{"formula": "magnesium mercury sulfide MgHg2S3", "sg": "Imm2", "case": "interstitial Be atom", "xc": "the study of a defect (r2SCAN+rVV10, against HSE06's band edges)", "mid-gap defect formation energy in the most favourable chemical-potential limit [eV]": 0.89, "interstitial formation energy at mid-gap (elemental reference) [eV]": -1.10}
{"formula": "Bi2O2(SO4)", "sg": "C2/c", "case": "substitutional Ca impurity at the Bi site", "xc": "the study of a defect (r2SCAN, against HSE06's band edges)", "mid-gap defect formation energy in the most favourable chemical-potential limit [eV]": 0.19}